DFT results

RPBE//rev-vdW-DF2 run on HCOOH* → COOH* + H* on Ru(0001) with 1.3 1,5-cyclooctadiene molecules per nm² preadsorbed, 1.59 nm² cell, cod: 1,5-cyclooctadiene (remark: any barrier to entering the layer is left out) finished: energy of the transition state relative to the gas-phase reactant = 0.48 eV
RPBE//rev-vdW-DF2 run on MoOCl4* → MoOCl3* + Cl* on Mo(321) precovered with 10.8 O/nm², 1.11 nm² surface supercell (remark: the barrier may be too high, as the path starts above the reactants' lowest state; the layer rearranges into a higher form than its reference, and a lower one may exist; any barrier to entering the layer is left out) finished: energy of the transition state relative to the gas-phase reactant = -0.22 eV
r²SCAN+rVV10//rev-vdW-DF2 run on reaction Ir(Me-amd)(CO)2* → Ir(Me-amd)(CO)* + CO* on Ir(111) precovered with 23.0 B per nm², 1.61 nm² cell, Me-amd: N,N'-dimethylacetamidinate (remark: the same calculation in rev-vdW-DF2 missed its lab check on clean surfaces' barriers; the layer has a lower arrangement that the search missed; the surface itself rearranges; the search may have missed a lower arrangement of the layer; the path may rise further; only an estimate, as no saddle converged) finished: energy of the transition state relative to the gas-phase reactant = -3.50 eV
RPBE//rev-vdW-DF2 run on reaction Rh(C2H4)2(Cp)* → Rh(C2H4)(Cp)* + C2H4* on Rh(211) precovered with 1.7 (Cp) per nm², 1.78 nm² surface supercell (remark: the layer rearranges into a higher form than its reference, and a lower one may exist; the search may have missed a lower arrangement of the layer) finished: energy of the transition state relative to the gas-phase reactant = 0.91 eV